Calculated properties

WMn2Ge (P4/mmm, no. 123), +1.5% biaxial strain in the (001) plane / WC / spectral reflectance at 589 nm: 61.53 % / n(589 nm): 3.636 / Im(ñ) at 589 nm: 4.039 / n(193 nm): 1.516 / Im(ñ) at 193 nm: 2.832
CaLaN (P4/nmm, no. 129), on the lattice of BaLaN / SCAN / electronic DOS in a window of about ±0.2 eV centered on the Fermi energy: 0.510 states/eV per atom
Cs2CdPbO4 (P-1) / PBEsol+D3(BJ) (remark: doubtful: it includes the strain energy of another functional's geometry) / ΔE vs. P2/m order: -6.103 meV/atom
Co2Ag2CuIr (C2/m, no. 12) / PBEsol+DMFT / maximum PM-phase persistent d-shell moment: 1.477 μB / largest equal-time local magnetic moment of any d shell: 1.825 μB / mass enhancement factor: 3.080
PdF3 (R-3c, no. 167), +1.2% biaxial strain in the (10-10) plane / PBEsol / electronic DOS in a window of about ±0.2 eV centered on the Fermi energy: 0.713 states/eV per atom / strain energy per atom: 0.437 meV/atom / mean biaxial stress (tension positive): 0.873 GPa
BaCaAl4Se4Te4 (C222) / HSE06 / calculated VBM–CBM gap: 2.9 eV
TiPt2Al (P4/mmm), on the lattice of TiCu2Al / r2SCAN (remark: doubtful: differences from other cells or methods may come from unequal k-meshes, smearings or other settings) / c11: 211.1 GPa / c12: 366.8 GPa / c13: 292.5 GPa / c33: 432.5 GPa / c44: 163.6 GPa
W3MoO12 (I4mm, no. 107), -1.2% uniaxial strain along [100] / r2SCAN / mean atomic volume: 14 Å³/atom
NbWMo2Si2Ge6 (Imm2, no. 44) / PBEsol / calculated VBM–CBM gap: 0.0 eV
Ca2MgAuN (P4/mmm, no. 123) / PBEsol / mean atomic volume: 19 Å³/atom
Sr4PBiS (I4mm) / HSE06 / crystal density: 4.183 g cm⁻³ / avg. NN distance rNN: 2.930 Å / lattice parameter along the a axis: 5.427 Å / lattice parameter c: 16.79 Å / average distance from the S site to its 5 nearest neighbors: 2.778 Å
Cu2ZrO3 (P2_1/m, no. 11) / LDA / calculated VBM–CBM gap: 1.1 eV
GaAlAs2 (R3m, no. 160) / r2SCAN / effective mass of electrons: 0.09 mₑ
Ca2LaAg2Al7 (R-3m, no. 166) / r2SCAN / lattice parameter along the a axis: 5.632 Å / lattice parameter c: 26.82 Å / crystal density: 4.217 g cm⁻³ / avg. NN distance rNN: 2.852 Å
Sr2Mg2ZnHg3Si4 (Cm, no. 8) / r2SCAN / K0: 57 GPa
NaCaCoH6 (F-43m, no. 216), on the lattice of NaSrCoH6 / HSE06 / effective mass of electrons: 0.71 mₑ